Computed values

According to PBEsol, ScInAl2N4 (P3m1) (-3% biaxial strain in the (10-10) plane, other dimensions held) has a ⟨d_NN⟩ of 1.927 Å, a minimum first-shell distance around In of 2.053 Å and a maximum first-shell bond length around indium of 2.155 Å.
At the PBEsol level, Ga4PN3 (P-43m) (+2% biaxial strain in the (111) plane, other dimensions held) shows a ⟨d_NN⟩ of 2.049 Å, a minimum first-shell distance around Ga of 2.020 Å and a maximum first-shell bond length around gallium of 2.244 Å.
According to PBEsol, LaYPt₄Ga₄ (P4mm) ((001)-plane biaxial strain: +2%, cell clamped out of plane) has a ⟨d_NN⟩ of 2.658 Å, a minimum first-shell distance around Ga of 2.445 Å and a maximum first-shell bond length around gallium of 2.582 Å.
According to PBEsol, Ti₂CN (P4/mmm) ((001)-plane biaxial strain: +3%, cell clamped out of plane) has a ⟨d_NN⟩ of 2.125 Å, a minimum first-shell distance around N of 2.125 Å and a maximum first-shell bond length around nitrogen of 2.187 Å.
At the PBE level, TiFeCoPt (P4mm) (+3% uniaxial deformation along [110], cell otherwise fixed) shows a ⟨d_NN⟩ of 2.522 Å, a minimum first-shell distance around Ti of 2.543 Å and a maximum first-shell bond length around titanium of 2.717 Å.
At the PBEsol level, rocksalt indium(III) nitride (Fm3̄m) ((001)-plane biaxial strain: +1.5%, cell clamped out of plane) shows a ⟨d_NN⟩ of 2.325 Å, a minimum first-shell distance around In of 2.325 Å and a maximum first-shell bond length around indium of 2.360 Å.
At the PBE level, Mo₂SbS₂ (P2₁/m) (-3% uniaxial deformation along [001], cell otherwise fixed) shows a ⟨d_NN⟩ of 2.458 Å, a minimum first-shell distance around Mo of 2.362 Å and a maximum first-shell bond length around molybdenum of 2.860 Å.
According to r2SCAN+rVV10, NiPSe₃ (nickel phosphorus triselenide) (R3) ((0001)-plane biaxial strain: +1.5%, cell clamped out of plane) has a ⟨d_NN⟩ of 2.281 Å, a minimum first-shell distance around Ni of 2.576 Å and a maximum first-shell bond length around nickel of 2.576 Å.
At the PBEsol level, LaO (lanthanum monoxide) (Fm3̄m) (lattice parameters set to CeO values) shows a ⟨d_NN⟩ of 2.457 Å and a mean distance d_avg of the 6 nearest atoms from the La site of 2.457 Å.
According to PBEsol, Sn2GeTe3 (P-3m1) (+3.6% shear strain between [1-100] and [0001]) has a ⟨d_NN⟩ of 3.001 Å, a minimum first-shell distance around Ge of 2.933 Å and a maximum first-shell bond length around germanium of 3.000 Å.
At the PBEsol level, a sheet of NbWS2Se2 (-0.75% biaxial strain in its plane) shows a ⟨d_NN⟩ of 2.457 Å, an out-of-plane distance between the outermost atoms of 3.410 Å, a minimum first-shell distance around Se of 2.535 Å and a maximum first-shell bond length around selenium of 2.559 Å.
At the PBEsol level, Ru₂GeSi (Pmc2₁) (lattice parameters set to Ni₂GeSi values) shows a ⟨d_NN⟩ of 2.359 Å and a mean distance d_avg of the 10 nearest atoms from the Ru site of 2.511 Å.
At the rVV10 level, Sn₂Ga₂Te₅ (P3̄m1) (lattice parameters set to Ge₂Ga₂Te₅ values) shows a ⟨d_NN⟩ of 2.934 Å and a mean distance d_avg of the 6 nearest atoms from the Sn site of 3.087 Å.
According to r2SCAN, HfZr3O8 (Cmmm) (on the lattice of HfSn3O8) has a ⟨d_NN⟩ of 2.060 Å and a mean distance d_avg of the 6 nearest atoms from the Zr site of 2.078 Å.
According to PBE, NaCu₃F₇ (C2/c) ((010)-plane biaxial strain: -4.5%, cell clamped out of plane) (remark: doubtful) has a ⟨d_NN⟩ of 1.932 Å, a minimum first-shell distance around F of 1.886 Å and a maximum first-shell bond length around fluorine of 1.929 Å.
At the PBE level, Co₃Ag₃Sn₂ (Pmm2) ((100)-plane biaxial strain: +2%, cell clamped out of plane) shows a ⟨d_NN⟩ of 2.662 Å, a minimum first-shell distance around Sn of 2.700 Å and a maximum first-shell bond length around tin of 3.180 Å.